Calculated properties

crystal & system & functional & remark & log₁₀(r(TiN(100))/r(SiO₂)), T = 250 °C & log₁₀(r(TiN(100))/r(SiO₂)), T = 400 °C & log₁₀(r(TiN(100))/r(SiO₂)), T = 550 °C \\
\hline
bare TiN(100) against amorphous SiO₂ terminated by 4.1 OH per nm² & initial uptake of MoCl5 after the inhibitor trimethoxy(phenyl)silane (100 Pa; a full layer wherever it stays), precursor at 10 Pa & transition-state theory on rev-vdW-DF2//r2SCAN+rVV10 (no better than guessing on published processes) & this method missed its lab check on sticking probabilities; first steps on ideal surfaces, not a film's selectivity; one patch of a glass that a learned potential made; the slab has a lower form; this approach missed its lab check on selectivity & 2.0 & 2.5 & 2.8 \\